Al3TaN4 (P3m1)
functional: r²SCAN
shear modulus of elasticity: 128 GPa
Young's modulus E: 324 GPa

InGa2O4F (R-3m, rhombohedral)
functional: r²SCAN+rVV10
shear modulus of elasticity: 74 GPa
Young's modulus E: 197 GPa

Mg8FeGa8Al7O32 (C2)
functional: r²SCAN
shear modulus of elasticity: 113 GPa
Young's modulus E: 286 GPa

Ni13MnO14 (P-1, triclinic)
functional: r²SCAN+U
shear modulus of elasticity: 104 GPa
Young's modulus E: 268 GPa

Sr4Ce4O11(O2) (P1)
functional: r²SCAN
shear modulus of elasticity: 53 GPa
Young's modulus E: 138 GPa

Ho2ScRu2Si3 (Cmcm, orthorhombic)
functional: r²SCAN
shear modulus of elasticity: 71 GPa
Young's modulus E: 179 GPa

Rb6BaBi4Hf4O18 (P2/m)
functional: r²SCAN
shear modulus of elasticity: 30 GPa
Young's modulus E: 74 GPa

Pt2ZnAl2Si (P-4m2, tetragonal)
functional: r²SCAN
shear modulus of elasticity: 26 GPa
Young's modulus E: 74 GPa

Sr9Fe5WO21 (Cm, monoclinic)
functional: r²SCAN+U
shear modulus of elasticity: 75 GPa
Young's modulus E: 190 GPa

Cd2V2O7 (C2/m, monoclinic)
functional: r²SCAN
shear modulus of elasticity: 30 GPa
Young's modulus E: 81 GPa

TaNbAu (P4/nmm, tetragonal)
functional: GGA-PBEsol
shear modulus of elasticity: 57 GPa
Young's modulus E: 158 GPa

spessartine (Mn3Al2Si3O12)
functional: r²SCAN+U
shear modulus of elasticity: 95 GPa
Young's modulus E: 242 GPa
measured: shear modulus 93.35 GPa (garnet, single crystal, 298 K, Hill average of single-crystal constants, resonance)